Calculated properties

formula & theory & remark & log10 of the forward rate constant in s⁻¹ (200 °C) & log10 of the forward rate constant in s⁻¹ (300 °C) & log10 of the forward rate constant in s⁻¹ (400 °C) & log10 of the backward rate constant in s⁻¹ (300 °C, per site at unit coverages) \\
\hline
elementary step CCHC* + * → CHC* + C* on Rh(111) & harmonic transition-state theory on r2SCAN+rVV10//rev-vdW-DF2 & the same calculation in rev-vdW-DF2 missed its lab check on barriers; the slab's lower magnetic state isn't used & 2.2 & 4.2 & 5.6 & 1.7 \\